When baddeleyite (zirconium dioxide) is calculated with rigid-ion Morse (force field) (remark: doubtful), the ΔE (vs. P42/nmc phase) is -12.64 meV per atom.